Compound  Space group  Method  Nearest-neighbour Mg–Ag distance [Å]  Nearest-neighbour Pd–Ag distance [Å]
orthorhombic Mg5PdAg6  Immm  r²SCAN  2.78  2.89